DFT results

compound & symmetry & case & functional & harmonic frequency ω [cm⁻¹] \\
\hline
3C-SiC & F$\bar{4}$3m, cubic & (H$_{i}$ + H$_{i}$) complex, 3C polytype, charge 0, Cs symmetry, local vibrational mode: the 2nd highest of 5, mainly a stretch of Si-H & RPBE at r2SCAN's lattice & 2178 \\